We ran DFT (r2SCAN) on Sc₃MgZr₂ (space group P4/mmm, tetragonal) and found that its minimum Sc–Zr interatomic distance is 3.16 Å, its minimum Sc–Mg interatomic distance is 3.24 Å and its dNN(Sc–Sc) is 3.25 Å. We ran r2SCAN+U on Cu₄ZnW₅O₂₀ (space group P1, triclinic) and found that its unsigned on-site spin magnetic moment (Cu, w/ SOC) is 0.74 μ_B. When ScHfRh (space group P4/nmm, tetragonal) is calculated with DFT (r2SCAN), the Drude plasma frequency is 3.62 eV, the Fermi-surface rms average of vF is 4.02 ×10⁵ m/s, the ρλ is 16.1 ×10⁻¹⁶ Ω m², the minimum plasma frequency is 2.72 eV, the maximum plasma frequency is 3.99 eV and the resistivity × MFP along the best axis is 13.3 ×10⁻¹⁶ Ω m². When Ti₄GeN₂ (space group Cmcm, orthorhombic) is calculated with DFT (r2SCAN), the colour parameter L* is 77, the CIELAB a* is 1, the CIELAB b* is 7 and the colour coordinate C* (CIELAB) is 7. When K₂Cu₂NpS₄ (space group C2/m, monoclinic) is calculated with DFT (r2SCAN), the magnitude of the Cu quadrupole coupling constant is 7.55 MHz and the highest Cu NQR frequency is 4.10 MHz. We ran DFT (r2SCAN) on SrZn (space group Cmcm, orthorhombic) and found that its magnitude of the Zn quadrupole coupling constant is 13.0 MHz and its highest Zn NQR frequency is 3.79 MHz. We ran r2SCAN+U on Pu₂O(PO₄)₂ (space group C222₁, orthorhombic) and found that its unsigned on-site spin magnetic moment (Pu, w/ SOC) is 3.26 μ_B and its total spin magnetization with SOC is 7.70 μB per formula unit. When V4Cr3Ni (space group Pmmm) is calculated with DFT (r2SCAN), the average QTAIM charge of V is 0.58 e, the average QTAIM charge of Cr is -0.39 e and the average QTAIM charge of Ni is -1.15 e. We ran r2SCAN+rVV10 on Cs₂LiSmBr₆ (space group Fm3̄m, cubic) and found that its minimum Li–Br interatomic distance is 2.70 Å, its minimum Sm–Br interatomic distance is 2.82 Å and its minimum Cs–Br interatomic distance is 3.91 Å. When K₆Pb₂O₅ (space group P1̄, triclinic) is calculated with DFT (r2SCAN), the 3p-projected electron count per K site in the occupied bands is 5.9, the centre of gravity of the occupied K 3p states with respect to the top of the valence band is -13.04 eV, the 6s-projected electron count per Pb site in the occupied bands is 1.5, the centre of gravity of the occupied Pb 6s states with respect to the top of the valence band is -6.42 eV, the 6p-projected electron count per Pb site in the occupied bands is 1.5 and the centre of gravity of the occupied Pb 6p states with respect to the top of the valence band is -1.86 eV. We ran DFT (r2SCAN) on Mg₄Pd₄Pt₅ (space group I4/m, tetragonal) and found that its ε2 at 0.5 eV excluding the intraband (Drude) term is 79, its ε2 at 0.75 eV excluding the intraband (Drude) term is 61, its ε2 at 1 eV excluding the intraband (Drude) term is 51, its ε2 at 1.25 eV excluding the intraband (Drude) term is 41, its ε2 at 1.5 eV excluding the intraband (Drude) term is 33 and its ε2 at 2 eV excluding the intraband (Drude) term is 22. We ran DFT (r2SCAN) on Sc6Ni2As (space group Immm) and found that its formation energy is -0.5 eV/atom. When Sr₂MgPt₂Sn₃ (space group Cm, monoclinic) is calculated with DFT (r2SCAN), the colour parameter L* is 75, the CIELAB a* is 0.00, the CIELAB b* is 1 and the colour coordinate C* (CIELAB) is 1. We ran r2SCAN+rVV10 shifted to the HSE06 gap on C5H10N2O2 (space group P21/c) and found that its refractive index at 589 nm in a direction 12° from the a axis is 1.52, its refractive index (589 nm, 37° from c) is 1.57 and its RI at 589 nm (along b) is 1.69. When AcPtBr (space group P-3m1) is calculated with r2SCAN+rVV10, the E_hull is 54 meV per atom, the E_coh is 5.46 eV/atom, the density is 8.82 g cm⁻³ and the formation energy per atom including spin-orbit coupling is -1.622 eV/atom. We ran DFT (r2SCAN) on CaPtO₃ (space group P6₃22, hexagonal) and found that its 5d-projected electron count per Pt site in the occupied bands is 7.6, its centre of gravity of the occupied Pt 5d states with respect to the top of the valence band is -3.96 eV, its 2p-projected electron count per O site in the occupied bands is 5.0 and its centre of gravity of the occupied O 2p states with respect to the top of the valence band is -3.47 eV. When Rb₂UF₆ (space group Cmcm, orthorhombic) is calculated with r2SCAN+U, the saturation magnetic polarisation Js is 0.15 T. When SrUF6 (space group Fm-3m) is calculated with r2SCAN+U, the minimum U–F interatomic distance is 2.19 Å and the minimum Sr–F interatomic distance is 2.42 Å. When Y3Zn9Ga2 (space group Immm) is calculated with DFT (r2SCAN), the hyperbolic bandwidth is 0.00 eV and the average interband ε₂ between 800 and 2500 nm is 44. We ran DFT (r2SCAN) on ordered SrPt₂Sn₁.₅Ge₀.₅ (space group P4̄m2, tetragonal) and found that its Drude plasma frequency is 4.65 eV, its Fermi-surface rms average of vF is 6.60 ×10⁵ m/s, its ρλ is 15.5 ×10⁻¹⁶ Ω m², its minimum plasma frequency is 2.54 eV, its maximum plasma frequency is 5.40 eV and its resistivity × MFP along the best axis is 11.3 ×10⁻¹⁶ Ω m². When Mg₃FePd₁₂ (space group P4/mmm, tetragonal) is calculated with DFT (r2SCAN), the minimum Fe–Pd interatomic distance is 2.70 Å, the dNN(Pd–Pd) is 2.70 Å and the minimum Mg–Pd interatomic distance is 2.77 Å. We ran DFT (r2SCAN) on Pd₈Au₂Sn (space group C2/m, monoclinic) and found that its elastic constant C11 is 255 GPa, its elastic constant C12 is 150 GPa, its elastic constant C13 is 117 GPa, its elastic constant C22 is 207 GPa, its elastic constant C23 is 156 GPa and its elastic constant C33 is 251 GPa. We ran DFT (r2SCAN) on Rb₂TaTe₃O₁₂ (space group R3̄m, rhombohedral) and found that its V/N is 15 A^3/atom. We ran DFT (r2SCAN) on the 99Ru Mössbauer parameters of La₄RuPt (space group C2/c, monoclinic) and found that its isomeric shift of ruthenium referred to Ru metal is 0.24 mm/s, its eQV_zz(Ru) is -1.43 mm/s, its principal EFG component Vzz at the Ru site is -18.5 ×10²¹ V/m² and its asymmetry parameter η of the Ru EFG tensor is 0.55.